## RbK2AlF6 (P21/c, #14)
r2SCAN shifted to the HSE06 gap results
refractive index extrapolated to infinite wavelength: 1.39
ε_∞: 1.93
real part of the complex refractive index at 589 nm: 1.39
long-wavelength Δn: 0.002
double refraction for 589 nm light: 0.002
ν_d: 120

## TlGeCl2F (P21/m, #11)
r2SCAN+rVV10 shifted to the HSE06 gap results
refractive index extrapolated to infinite wavelength: 1.91
ε_∞: 3.66
real part of the complex refractive index at 589 nm: 1.97
long-wavelength Δn: 0.150
double refraction for 589 nm light: 0.182
ν_d: 21

## Gd2(BO3)F3 (P21/c, #14)
r2SCAN shifted to the HSE06 gap results
refractive index extrapolated to infinite wavelength: 1.68
ε_∞: 2.83
real part of the complex refractive index at 589 nm: 1.69
long-wavelength Δn: 0.026
double refraction for 589 nm light: 0.026
ν_d: 91

## BaCe2NiS5 (I4/mcm, #140)
r2SCAN shifted to the HSE06 gap results
refractive index extrapolated to infinite wavelength: 2.64
ε_∞: 6.96
real part of the complex refractive index at 589 nm: 3.36
long-wavelength Δn: 0.242
double refraction for 589 nm light: 1.033
energy at which direct absorption first reaches 1 per micrometre: 2.24 eV

## LiTl2SnBr5 (Cmc21, #36)
r2SCAN+rVV10 shifted to the HSE06 gap results
refractive index extrapolated to infinite wavelength: 2.20
ε_∞: 4.85
real part of the complex refractive index at 589 nm: 2.33
long-wavelength Δn: 0.058
double refraction for 589 nm light: 0.064
ν_d: 13

## plumbous hydroxide (Cm, #8)
r2SCAN shifted to the HSE06 gap results
refractive index extrapolated to infinite wavelength: 2.05
ε_∞: 4.18
real part of the complex refractive index at 589 nm: 2.13
long-wavelength Δn: 0.036
double refraction for 589 nm light: 0.042
ν_d: 17
experiment: Pb(OH)2 (orthorhombic, Pca21): refractive index = 2.229 (at 589 nm)

## RbCuO (I4/mmm, #139)
r2SCAN shifted to the HSE06 gap results
refractive index extrapolated to infinite wavelength: 1.86
ε_∞: 3.47
real part of the complex refractive index at 589 nm: 1.94
long-wavelength Δn: 0.115
double refraction for 589 nm light: 0.154
ν_d: 13

## BaSm2O4 (Pnma)
r2SCAN shifted to the HSE06 gap results
refractive index extrapolated to infinite wavelength: 1.98
ε_∞: 3.91
real part of the complex refractive index at 589 nm: 2.01
long-wavelength Δn: 0.031
double refraction for 589 nm light: 0.033
ν_d: 39